Simulation summary

Task: estimate the DFT-r2SCAN result for Hf₃PdGe₃ (C2/m).
Answer: bulk modulus 151 GPa

Task: estimate the r²SCAN+rVV10 result for Ga2Ge2AsTe (P-3m1).
Answer: bulk modulus 43 GPa